First-principles data

Calculations on BaSrIn$_{4}$Bi$_{4}$ in #164 with PET-OMat-S (machine-learned potential) yield an elastic stiffness constant C$_{44}$ of 14.25 GPa.

Calculations on BaHg$_{2}$P$_{2}$ in #164 with PET-OMat-S (machine-learned potential) yield an elastic stiffness constant C$_{44}$ of 10.45 GPa, a ν$_{VRH}$ of 0.324, an isotropic aggregate V$_{P}$ of 3.069 km/s, a transverse wave speed c$_{T}$ in a polycrystalline solid of 1.566 km/s and a Debye temperature Θ$_{D}$ from the average sound velocity of 175.2 K.